Calculated properties

When Au solute in ZrC (Fm3̄m) (element-rich limits at μ_i = μ_i(pure element) or where a vacancy formation energy reaches zero, other compounds neglected) is calculated with r²SCAN (remark: this method missed its lab check), the equilibrium activation energy for diffusion by the C vacancy mechanism, relative to its most stable site (Zr-rich limit) is 3.42 eV and the activation energy for C-vacancy-mediated diffusion at equilibrium under C-rich conditions, referenced to the most stable site is 4.57 eV.